Computed values

Task: estimate the r2SCAN+rVV10 result for a Ce_Sn center in alpha-SnO.
Answer: distance from the Ce atom to its nearest neighbour, O (charge +1) 2.30 Å and displacement of the Ce atom from the lattice site (charge +1) 0.07 Å

Task: estimate the DD-RSH-CAM result for a Ce_Zr center in ZrPbO3 in Pbam, orthorhombic (remark: this charge state isn't settled).
Answer: distance from the Ce atom to its nearest neighbour, O (charge +4) 2.07 Å, displacement of the Ce atom from the lattice site (charge +4) 0.13 Å, distance from the Ce atom to its nearest neighbour, O (charge 0) 2.12 Å, displacement of the Ce atom from the lattice site (charge 0) 0.03 Å, distance from the Ce atom to its nearest neighbour, O (charge -1) 2.24 Å and displacement of the Ce atom from the lattice site (charge -1) 0.09 Å

Task: estimate the r2SCAN meta-GGA result for Ce on Al's site in MgAl2O4 spinel in Fd-3m.
Answer: distance from the Ce atom to its nearest neighbour, O (charge +1) 2.19 Å, displacement of the Ce atom from the lattice site (charge +1) 0.00 Å, distance from the Ce atom to its nearest neighbour, O (charge 0) 2.27 Å, displacement of the Ce atom from the lattice site (charge 0) 0.01 Å, distance from the Ce atom to its nearest neighbour, O (charge -1) 2.30 Å and displacement of the Ce atom from the lattice site (charge -1) 0.04 Å

Q: What does DD-RSH-CAM give for a Ce_Zr center in ordered Hf0.5Zr0.5O2 in P-1, triclinic (an ordered alloy) (remark: this charge state isn't settled)?
A: The distance from the Ce atom to its nearest neighbour, O (charge +2) is 2.12 Å and the displacement of the Ce atom from the lattice site (charge +2) is 0.22 Å.

Q: What does DD-RSH-CAM give for Ce on Be's site in wurtzite BeO in P63mc?
A: The distance from the Ce atom to its nearest neighbour, O (charge +2) is 2.03 Å, the displacement of the Ce atom from the lattice site (charge +2) is 0.01 Å, the distance from the Ce atom to its nearest neighbour, O (charge +1) is 2.12 Å, the displacement of the Ce atom from the lattice site (charge +1) is 0.04 Å, the distance from the Ce atom to its nearest neighbour, O (charge 0) is 2.16 Å and the displacement of the Ce atom from the lattice site (charge 0) is 0.05 Å.